Crystal	Symmetry	Functional	Bulk modulus B0 [GPa]
trigonal strontium magnesium zinc nitride SrMgZnN2	P3m1	r2SCAN	111